Computed values

[transition-state theory on optB88-vdW//r2SCAN+rVV10] Ru (0001), bare, (1,3-cyclohexadiene)(p-cymene)ruthenium adsorbed on a full inhibitor layer of (dimethylamino)trimethylsilane (bound by SiMe3(NMe2) → SiC5H14N* + ½ H2; 1.9 per nm²), less one molecule per cell,, 1.57 nm² cell (remark: not checked against measurements; with estimated vibrations): Arrhenius activation energy of molecular desorption (250 °C) = 1.96 eV, log10 of the rate constant of molecular desorption in s⁻¹ (150 °C) = -3.7, log10 of the rate constant of molecular desorption in s⁻¹ (250 °C) = 0.8, log10 of the rate constant of molecular desorption in s⁻¹ (350 °C) = 3.9
[transition-state theory on rev-vdW-DF2//r2SCAN+rVV10] disordered RuO2 on Ru(0001) with an OH density of 3.8 nm⁻² (ruthenium native-oxide model), butanethiol adsorbed, 1.57 nm² cell (remark: not checked against measurements; its electronic state is in doubt; one patch of a glass that a learned potential made): Arrhenius activation energy of molecular desorption (250 °C) = 1.37 eV, log10 of the rate constant of molecular desorption in s⁻¹ (150 °C) = 2.4, log10 of the rate constant of molecular desorption in s⁻¹ (250 °C) = 5.5, log10 of the rate constant of molecular desorption in s⁻¹ (350 °C) = 7.6, log10 of the rate constant of molecular desorption in s⁻¹ (450 °C) = 9.1
[transition-state theory on r2SCAN+rVV10] OH/NH-covered β-Si3N4(0001), with 6.0 OH nm⁻² and 6.0 NH nm⁻², bis(2,4-dimethylpentadienyl)ruthenium adsorbed, 1.50 nm² cell (remark: not checked against measurements; the slab has a lower form): Arrhenius activation energy of molecular desorption (250 °C) = 0.77 eV, log10 of the prefactor of molecular desorption in s⁻¹ (250 °C) = 17.7, log10 of the rate constant of molecular desorption in s⁻¹ (150 °C) = 8.5, log10 of the rate constant of molecular desorption in s⁻¹ (250 °C) = 10.3, log10 of the rate constant of molecular desorption in s⁻¹ (350 °C) = 11.4, log10 of the rate constant of molecular desorption in s⁻¹ (450 °C) = 12.3
[transition-state theory on rev-vdW-DF2//r2SCAN+rVV10] bare Mo(110), tricarbonyl(1,3-cyclohexadiene)ruthenium adsorbed, 1.12 nm² cell (remark: this method missed its lab check on desorption): Arrhenius activation energy of molecular desorption (250 °C) = 5.12 eV, log10 of the rate constant of molecular desorption in s⁻¹ (150 °C) = -39.6, log10 of the rate constant of molecular desorption in s⁻¹ (250 °C) = -27.9, log10 of the rate constant of molecular desorption in s⁻¹ (350 °C) = -20.0, log10 of the rate constant of molecular desorption in s⁻¹ (450 °C) = -14.3
[transition-state theory on HSE06-D3(BJ)//r2SCAN+rVV10] a-SiO2 with an OH site density of 4.1 sites/nm², pentakis(dimethylamido)tantalum adsorbed on a full inhibitor layer of acetic acid (bound by AcOH + OH* → C2H3O2* + H2O; 3.4 per nm²), less one molecule per cell,, 1.45 nm² cell (remark: not checked against measurements; one patch of a glass that a learned potential made; the slab has a lower form; with estimated vibrations): Arrhenius activation energy of molecular desorption (250 °C) = 0.78 eV, log10 of the rate constant of molecular desorption in s⁻¹ (150 °C) = 10.4, log10 of the rate constant of molecular desorption in s⁻¹ (250 °C) = 12.2
[transition-state theory on r2SCAN+rVV10] bare TiN(100), MoOCl4 adsorbed on a full inhibitor layer of butanal (bound by butanal → C4H7O* + ½ H2; 5.6 per nm²), less one molecule per cell,, 1.78 nm² cell (remark: not checked against measurements; its electronic state is in doubt; the adsorbed precursor is ionized, so this holds only at about one per cell; with estimated vibrations): Arrhenius activation energy of molecular desorption (400 °C) = 1.66 eV, log10 of the prefactor of molecular desorption in s⁻¹ (400 °C) = 16.6, log10 of the rate constant of molecular desorption in s⁻¹ (250 °C) = 0.5, log10 of the rate constant of molecular desorption in s⁻¹ (400 °C) = 4.1, log10 of the rate constant of molecular desorption in s⁻¹ (550 °C) = 6.4
[transition-state theory on rev-vdW-DF2//r2SCAN+rVV10] bare Co(0001), tetrakis(dimethylamido)hafnium adsorbed on a full inhibitor layer of bis(dimethylamino)dimethylsilane (bound by SiMe2(NMe2)2 → SiC6H17N2* + ½ H2; 0.7 per nm²), 1.47 nm² cell (remark: not checked against measurements; the inhibitors move aside, over an unknown barrier; with estimated vibrations): Arrhenius activation energy of molecular desorption (250 °C) = 1.50 eV, log10 of the rate constant of molecular desorption in s⁻¹ (150 °C) = 4.4, log10 of the rate constant of molecular desorption in s⁻¹ (250 °C) = 7.8, log10 of the rate constant of molecular desorption in s⁻¹ (350 °C) = 10.1
[transition-state theory on optB88-vdW//r2SCAN+rVV10] bare C54 TiSi2(001) surface, tetrakis(tert-butoxo)hafnium adsorbed, 1.57 nm² cell (remark: not checked against measurements; the slab has a lower form): Arrhenius activation energy of molecular desorption (250 °C) = 3.48 eV, log10 of the rate constant of molecular desorption in s⁻¹ (150 °C) = -16.9, log10 of the rate constant of molecular desorption in s⁻¹ (250 °C) = -9.0, log10 of the rate constant of molecular desorption in s⁻¹ (350 °C) = -3.6, log10 of the rate constant of molecular desorption in s⁻¹ (450 °C) = 0.2
[transition-state theory on rev-vdW-DF2//r2SCAN+rVV10] a-TiO2 with an OH site density of 4.1 sites/nm², MoCl5 adsorbed on a full inhibitor layer of aniline (bound by aniline + OH* → C6H6N* + H2O; 2.7 per nm²), less one molecule per cell,, 1.46 nm² cell (remark: not checked against measurements; one patch of a glass that a learned potential made; with estimated vibrations): Arrhenius activation energy of molecular desorption (400 °C) = 1.46 eV, log10 of the rate constant of molecular desorption in s⁻¹ (250 °C) = 4.5, log10 of the rate constant of molecular desorption in s⁻¹ (400 °C) = 7.6, log10 of the rate constant of molecular desorption in s⁻¹ (550 °C) = 9.6
[transition-state theory on optB88-vdW//r2SCAN+rVV10] bare W(110), bis(cyclopentadienyl)dihydridomolybdenum adsorbed on a full inhibitor layer of (dimethylamino)trimethylsilane (bound by SiMe3(NMe2) → SiC5H14N* + ½ H2; 2.0 per nm²), 1.48 nm² cell (remark: not checked against measurements; with estimated vibrations): Arrhenius activation energy of molecular desorption (250 °C) = 0.67 eV, log10 of the rate constant of molecular desorption in s⁻¹ (150 °C) = 9.0, log10 of the rate constant of molecular desorption in s⁻¹ (250 °C) = 10.6, log10 of the rate constant of molecular desorption in s⁻¹ (350 °C) = 11.6
[transition-state theory on HSE06-D3(BJ)//r2SCAN+rVV10] amorphous Al2O3 with 7.2 OH per nm², carrying the product of Ru(dmbd)(CO)3 → Ru(dmbd)(CO)2* + CO, H2 adsorbed, 1.11 nm² cell (remark: not checked against measurements; one patch of a glass that a learned potential made; the slab has a lower form): Arrhenius activation energy of molecular desorption (250 °C) = 0.04 eV, log10 of the rate constant of molecular desorption in s⁻¹ (150 °C) = 12.1, log10 of the rate constant of molecular desorption in s⁻¹ (250 °C) = 12.2, log10 of the rate constant of molecular desorption in s⁻¹ (350 °C) = 12.2, log10 of the rate constant of molecular desorption in s⁻¹ (450 °C) = 12.2
[transition-state theory on r2SCAN+rVV10] amorphous Si2N2O surface terminated with 1.7 NH2, 3.4 OH and 3.4 NH groups per nm², AsH3 adsorbed, 1.18 nm² cell (remark: not checked against measurements; one patch of a glass that a learned potential made; the slab has a lower form): Arrhenius activation energy of molecular desorption (250 °C) = 0.21 eV, log10 of the prefactor of molecular desorption in s⁻¹ (250 °C) = 14.7, log10 of the rate constant of molecular desorption in s⁻¹ (150 °C) = 12.2, log10 of the rate constant of molecular desorption in s⁻¹ (250 °C) = 12.7, log10 of the rate constant of molecular desorption in s⁻¹ (350 °C) = 13.0, log10 of the rate constant of molecular desorption in s⁻¹ (450 °C) = 13.2
[transition-state theory on rev-vdW-DF2//r2SCAN+rVV10] a-HfO2 with an OH site density of 6.7 sites/nm², H2O adsorbed on a full inhibitor layer of ethanol (bound by EtOH + OH* → C2H5O* + H2O; 5.9 per nm²), 1.19 nm² cell (remark: r2SCAN+rVV10 missed its lab check on layers' densities and losses; one patch of a glass that a learned potential made; the reference surface relaxed to a lower form): Arrhenius activation energy of molecular desorption (250 °C) = 0.86 eV, log10 of the rate constant of molecular desorption in s⁻¹ (150 °C) = 6.3, log10 of the rate constant of molecular desorption in s⁻¹ (250 °C) = 8.3, log10 of the rate constant of molecular desorption in s⁻¹ (350 °C) = 9.6, log10 of the rate constant of molecular desorption in s⁻¹ (450 °C) = 10.5
[transition-state theory on r2SCAN+rVV10] Cu (111), bare, HfCl4 adsorbed on a full inhibitor layer of methanesulfonic acid (bound by MeSO3H → CH3SO3* + ½ H2; 5.4 per nm²), less one molecule per cell,, 1.48 nm² cell (remark: not checked against measurements; the inhibitors move aside, over an unknown barrier; the reference layer relaxed to a lower form; with estimated vibrations): Arrhenius activation energy of molecular desorption (250 °C) = 2.15 eV, log10 of the prefactor of molecular desorption in s⁻¹ (250 °C) = 16.8, log10 of the rate constant of molecular desorption in s⁻¹ (150 °C) = -8.8, log10 of the rate constant of molecular desorption in s⁻¹ (250 °C) = -3.9, log10 of the rate constant of molecular desorption in s⁻¹ (350 °C) = -0.6
[transition-state theory on r2SCAN+rVV10] H-terminated Si(100)-(2×1), one H per surface dimer atom, tetrakis(dimethylamido)hafnium adsorbed on a full inhibitor layer of butylphosphonic acid (bound by BuPO3H2 + H* → PC4H10O3* + H2; 5.1 per nm²), 1.18 nm² cell (remark: not checked against measurements; with estimated vibrations): Arrhenius activation energy of molecular desorption (250 °C) = 0.74 eV, log10 of the prefactor of molecular desorption in s⁻¹ (250 °C) = 19.1, log10 of the rate constant of molecular desorption in s⁻¹ (150 °C) = 10.3, log10 of the rate constant of molecular desorption in s⁻¹ (250 °C) = 12.0
[transition-state theory on r2SCAN+rVV10] hydroxylated monoclinic ZrO2(-111), with 4.5 bridging OH per nm², MoO2Cl2 adsorbed on a full inhibitor layer of trimethoxy(propyl)silane (bound by Si(nPr)(OMe)3 + H* → SiC5H13O2* + CH4O; 2.3 per nm²), less one molecule per cell,, 1.33 nm² cell (remark: not checked against measurements; with estimated vibrations): Arrhenius activation energy of molecular desorption (400 °C) = 2.44 eV, log10 of the prefactor of molecular desorption in s⁻¹ (400 °C) = 18.7, log10 of the rate constant of molecular desorption in s⁻¹ (250 °C) = -4.9, log10 of the rate constant of molecular desorption in s⁻¹ (400 °C) = 0.4, log10 of the rate constant of molecular desorption in s⁻¹ (550 °C) = 3.7